Computed values

crystal	space group	case	method	remark	result
bare Cu(111)	-	reaction C2H5* → C2H4 + H* at a full inhibitor layer of iodoethane (bound by EtI → C2H5* + I*; 2.7 per nm²), 1.48 nm² cell	transition-state theory on optB88-vdW//r2SCAN+rVV10	r2SCAN+rVV10 missed its lab check on layers' densities and losses	log10 of the net rate per site in s⁻¹, ignoring competing reactions (150 °C) 4.5; log10 of the net rate per site in s⁻¹, ignoring competing reactions (250 °C) 6.1; log10 of the net rate per site in s⁻¹, ignoring competing reactions (350 °C) 7.2; log10 of the net rate per site in s⁻¹, ignoring competing reactions (450 °C) 7.9
GaAl7N8	Cm	substitutional Zn impurity at the Al site (Zn_Al), an ordered alloy, on the 2a site with 4 N neighbours at a mean 1.90 Å, in the growth that favours it most, with chemical potentials relative to the elements of 0 eV for Zn and -2.23 eV for Al	r2SCAN with HSE06 band edges + a polaron self-interaction correction	not checked against measurements	formation energy with Fermi level at valence band top (charge 0) 2.53 eV
amorphous Ga2O3	-	O atom (bonded to 3 Ga; 2.84 Å from the defect) at interstitial H (charge +1; as a hydroxyl; nearest metals Ga at 2.4 Å, Ga at 2.5 Å, Ga at 3.0 Å, Ga at 3.3 Å and Ga at 3.4 Å)	DFT-r2SCAN	such values missed their lab check; a learned potential made the glass	quadrupole coupling C_Q of ¹⁷O 6.03 MHz; field-gradient asymmetry η 0.40
Al,Y-codoped m-ZrO2 (P21/c), 6.25% Al and 6.25% Y per cation site, compensating V_O on 3.12% of O sites	-	stress-free, one quasi-random Zr28Al2Y2O62 cell	DFT-HSE06	not checked against measurements	mean optical permittivity 4.32
gaseous ZrF4(NMe3)	-	name: tetrafluoro(trimethylamine)zirconium	ωB97X-D3(BJ)	-	Zr-F distance (center to ligand) 1.926 Å; Zr-N distance 2.430 Å; smallest F-Zr-F angle 99 degrees; largest F-Zr-F angle 118 degrees; smallest F-Zr-N angle 81 degrees; largest F-Zr-N angle 180 degrees
hydroxylated α-Al2O3(0001) surface with 15.3 bridging OH groups per nm²	-	band of the O-H stretch of hydrogen-bonded OH bonded to two Al (the 2nd highest in wavenumber of 3 such; one mode per cell) at the reacting site after the step O-H* + SiMe3Cl → O-SiMe3* + HCl, 1.4 nm² cell	r2SCAN+rVV10	such values missed their lab check in r2SCAN+rVV10; the product may have lower forms; rough for a hydrogen-bonded group	anharmonic wavenumber (Morse estimate) 3570 cm-1
gaseous OsCp	-	name: (cyclopentadienyl)osmium	binary-encounter-Bethe (BEB) theory on Hartree-Fock orbitals with an ωB97M-V threshold	not checked against measurements; Hartree-Fock's electronic state may differ from DFT's; a structure keeps a stray imaginary mode	total electron-impact ionization cross section at 50 eV 16.6 Å²; total electron-impact ionization cross section at 70 eV 17.2 Å²; total electron-impact ionization cross section at 100 eV 16.5 Å²; total electron-impact ionization cross section at 200 eV 12.9 Å²; total electron-impact ionization cross section at 500 eV 7.57 Å²; total electron-impact ionization cross section at 1000 eV 4.59 Å²
SiON wet-etch step in which H3PO4 cleaves the Si-N bond of the model cluster Si(OSiH3)(NH2)2-NHSiH3 in water	-	3 further explicit waters, etchant at 1 mol/L, an alternative to the lowest path found, associative path	ωB97M-V/C-PCM//B3LYP-D4	this method missed its lab check; rough, as a constrained structure stands in for a saddle; ωB97M-V's Si-N barriers are far below those from measured etch rates	Gibbs energy barrier at 25 °C (largest rise from the reactants or any minimum reached first) 82.0 kJ/mol
HfO2/SiO2 bilayer on (001)-oriented Si0.75Ge0.25 epitaxially strained to the Si lattice	-	Si atom (bonded to 1 H at 1.48 Å, 1 O at 1.66 Å, 1 Si at 2.32 Å and 1 Ge at 2.34 Å; 0.6 Å into the Si0.75Ge0.25 from the Si0.75Ge0.25/SiO2 interface at the channel's upper face) in a stack	HSE06 ΔSCF	atoms' shifts narrowly missed their lab check; one small model of the interface; the alloy is an ordered stand-in; the frozen core made Si's shifts 12% too large in test molecules	core-level Si 2p binding-energy shift (relative to the mean line inside the Si0.75Ge0.25) 0.95 eV
the first intermediate in the aqueous cleavage of the In-Sb bond of InCl2(H2O)-SbH2 (a cluster model of InSb) by HBr	-	3 further explicit waters, etchant at 1 mol/L, its parts already together, a path on which the metal first binds the new group; at this point: with the bond whole and a new group other than water on the metal	ωB97M-V/SMD//B3LYP-D4	-	In-Sb Wiberg bond order (bond to the leaving group) 0.97; intrinsic atomic orbital charge on the central In 0.77 e; intrinsic atomic orbital charge on the leaving Sb 0.16 e; In-Br Wiberg bond order (new bond) 0.72
zinc-blende SiGe	-	C–vacancy defect pair (C_Si–V_Si), an ordered alloy, net spin 1 μB at charge -1 and 0 μB at charge -2	DFT-r2SCAN	the spin is unsure; the same atoms are lower as another defect; such values missed their lab check	emission width at 0 K (electron capture at charge -1) 0.09 eV; emission width at 0 K (hole capture at charge -2) 0.08 eV
hydroxylated monoclinic ZrO2(-111), with 4.5 bridging OH per nm²	-	reaction C6H11O* + H2O → C6H12O + OH* at a full inhibitor layer of 3-hexyne (bound by hexyne + H* → C6H11*; 3.0 per nm²), 1.33 nm² cell	ωB97M-V//r2SCAN+rVV10	r2SCAN+rVV10 missed its lab check on layers' densities and losses	reaction energy (from the separated reactants to the adsorbed products) -0.21 eV; reaction energy (from the separated reactants to the separated products) 0.92 eV; reaction energy (from the separated reactants to the separated products, with the surface annealed) 0.71 eV; desorption energy of the gaseous product 1.13 eV
cobalt disilicide	Fm-3m	fluorite-type structure, under a constant hydrostatic pressure of 4 GPa, in tension along [100], other stresses relaxed, stress and strain counted from the hydrostatic state	DFT-r2SCAN	run without spin, though a magnetic state lies lower at the highest stress; past the first instability in r2SCAN	volume change (at 15% tensile strain) 4.0 %; volume change (at 17.5% tensile strain) 4.7 %; volume change (at 20% tensile strain) 5.7 %; volume change (at 22.5% tensile strain) 6.7 %; volume change (at 25% tensile strain) 7.9 %; volume change (at 27.5% tensile strain) 9.1 %
pair of neutral Ru and La atoms in vacuum	-	lowest electronic state found, head-on collision, by centre-of-mass energy	scalar-relativistic PBE0	not checked against measurements	distance of closest approach (at 1 eV) 1.681 Å; distance of closest approach (at 3 eV) 1.644 Å; distance of closest approach (at 10 eV) 1.547 Å; distance of closest approach (at 30 eV) 1.398 Å; distance of closest approach (at 100 eV) 1.183 Å; distance of closest approach (at 300 eV) 0.965 Å
wurtzite GaN	P63mc	Mg on Ga's site next to a vacancy of N, charge 0, atom: N with 3 Ga at 1.91 to 1.93 Å and 1 Mg at 2.00 Å, 2.0 Å from the defect	PBEsol ΔSCF on r2SCAN geometries	such values missed their lab check	core-level N 1s binding-energy shift (relative to the perfect crystal) -0.59 eV
ligand substitution [Fe(CN)(H2O)5]⁺ + CN⁻ → [Fe(CN)2(H2O)4] + H2O in aqueous solution	-	ligand, in any protonation state: cyanide	r2SCAN-D4/SMD//B3LYP-D4 with 12 explicit outer waters	the same calculation in ωB97M-V/SMD missed its lab check; the method's mean absolute error on like measurements is 1.9 log units	log10 of the binding constant at 25 °C 6.3